Calculated properties

Crystal; Space group; Case; Method; Remark; Result
c-In2O3; -; substitutional carbon on the oxygen site, charge +3, spin 1/2, about C1 symmetry, nucleus: In with 3 O at 2.01 to 2.32 Å and 1 C at 2.12 Å, with the most spin; DFT-HSE06; this charge is never the stable one; "quadrupolar coupling constant C_Q of ¹¹⁵In 319 MHz; η_EFG 0.26; Voronoi atomic spin population ρ 0.256 electrons; s-projected spin magnetization within the atom's PAW sphere 0.046 electrons; integrated p spin density inside the atomic PAW sphere 0.074 electrons; d contribution to the site's PAW-sphere spin magnetisation 0.014 electrons"
InGaZnO4 (indium gallium zinc oxide); P2/m; substitutional tungsten on the indium site adjacent to substitutional lithium on the zinc site, Ga and Zn ordered in rows, charge +1, spin 1/2, on the In site with 6 O at a mean 2.19 Å, about C1 symmetry, nucleus: In with 6 O at 2.14 to 2.26 Å, 3.34 Å from the atom with the most spin; DD-PBE0 on HSE06 geometries; sensitive to the k-mesh; "quadrupolar coupling constant C_Q of ¹¹⁵In 158 MHz; Voronoi atomic spin population ρ 0.016 electrons"